Simulation summary

We ran r2SCAN, from the Fermi surface on rhombohedral Ba₄OF₃ in R-3m and found that its mean plasma frequency is 2.63 eV.